Computed values

hafnium niobium oxide HfNbO₄ [I4₁md] / r2SCAN / energy of the nonpolar reference structure relative to the polar phase 175 meV/atom
SrWN$_{3}$ [P1, no. 1] / r2SCAN / energy of the nonpolar reference structure relative to the polar phase 117 meV/atom
Ag$_{5}$VO$_{4}$F$_{2}$ [Amm2, no. 38] / r2SCAN / energy of the nonpolar reference structure relative to the polar phase 415 meV/atom
TeSO$_{4}$ [Cc, no. 9] / r2SCAN / energy of the nonpolar reference structure relative to the polar phase 448 meV/atom
GaSi3C3N [Pm] / r2SCAN / energy of the nonpolar reference structure relative to the polar phase 876 meV/atom
Cu$_{3}$P$_{11}$ [Cm, no. 8] / r2SCAN / energy of the nonpolar reference structure relative to the polar phase 141 meV/atom
Hg$_{2}$CdTe$_{2}$S [Cmc2$_{1}$, no. 36] / r2SCAN+rVV10 / energy of the nonpolar reference structure relative to the polar phase 140 meV/atom
BaNiC$_{2}$ [Amm2, no. 38] / r2SCAN / energy of the nonpolar reference structure relative to the polar phase 826 meV/atom
AgBi$_{2}$RhO$_{6}$ [R3, no. 146] / r2SCAN / energy of the nonpolar reference structure relative to the polar phase 59.7 meV/atom
6H-SiC [P63mc] / r2SCAN / energy of the nonpolar reference structure relative to the polar phase 483 meV/atom
CdZnTe2 [P3m1] / r2SCAN+rVV10 / energy of the nonpolar reference structure relative to the polar phase 208 meV/atom
Ba$_{3}$Sb$_{4}$ [Fdd2, no. 43] / r2SCAN+rVV10 / energy of the nonpolar reference structure relative to the polar phase 110 meV/atom